First-principles data

According to PET-OMat-S (machine-learned potential), a neutral aluminum antisite on the scandium site in ScMn2Al5 (I4/mmm, No. 139) (32-atom simulation cell, with respect to the elemental phases) has a formation energy of 2.07 eV. According to HISS, the (100) surface plane of SrRhCoSi2 (I-4m2, No. 119) (4.0-Å-thick slab) has a computed band-gap energy of 0.00 eV. At the HSE06 level, the (11-20) surface plane of Cd4ZnS4Te (R3m, No. 160) (6.2-Å-thick slab) shows an electron affinity (EA) of 3.66 eV. According to PBEsol, Lu substituting for Sc in Sc2NO (R-3m) (1 in 26) has a density of electronic states g(E) within roughly 0.4 eV on either side of the Fermi level of 0.254 states/eV per atom. At the HSE06 level, a neutral tantalum vacancy in TiTaNb6 (Amm2, No. 38) (32-atom simulation cell) shows a density of electronic states g(E) within roughly 0.4 eV on either side of the Fermi level of 1.039 states/eV per atom. According to HSE12, Co2PdPtNi5 (Cm) (remark: doubtful: the cell isn't fully relaxed) has a computed band-gap energy of 0.00 eV. At the MS-PBEl level, the (010) surface plane of Cs2TeO2F4 (C2/m, No. 12) (12.5-Å-thick slab) shows a VBM depth below vacuum of 6.02 eV. At the TM level, BaFeCoP2 (I-4m2) shows a density of electronic states g(E) within roughly 0.4 eV on either side of the Fermi level of 0.541 states/eV per atom. According to PBEsol, Mg2Ga (P-62m) has a density of electronic states g(E) within roughly 0.4 eV on either side of the Fermi level of 0.415 states/eV per atom. At the r2SCAN+rVV10 level, a 2D sheet of TeSe2 (C2/m, No. 12) (layer number N = 1) shows a VBM depth below vacuum of 5.50 eV. At the vdW-DF-cx level, sulfur-site germanium in SnS2 (I4_1/amd, No. 141) (1 of 16 replaced) (remark: doubtful: the moment doesn't fit the electron count, so bands are partly filled on this k-mesh) shows a computed E_LUMO − E_HOMO of 0.000 eV. According to r2SCAN, Y6NiPt3Ag6 (P-6, No. 174) has a density of electronic states g(E) within roughly 0.4 eV on either side of the Fermi level of 0.561 states/eV per atom and a ΔH_mix relative to Y3Pt2Ag3 (P-62m) and Y3Ni2Ag3 (P-62m) of 2.678 meV per atom. At the PBEsol level, a thin (11-20)-oriented layer of TiSe (~8 Å thick, outermost Se replaced by Te) shows a vacuum work function of 4.09 eV. At the r2SCAN level, the (101) surface of AgAlSe2 (P42/m) (4.3 Å film) shows a VBM depth below vacuum of 5.77 eV. According to PET-OMat-S (machine-learned potential), silver-site nickel in BaSrPdAg (F-43m, No. 216) (1 of 8 replaced) has a substitution energy E_sub of 1.02 eV. At the r2SCAN level, the (0001) surface plane of Au2Sb (P6_3/mmc, No. 194) (8.6-Å-thick slab) shows a surface energy of 1.11 J/m^2.